CH3CHCHCH/PtSi(011), Si-terminated, axes b < a < c
functional: rev-vdW-DF2
remark: this method missed its lab check
E_f (vs. CH4(g), H2(g)): 2.57 eV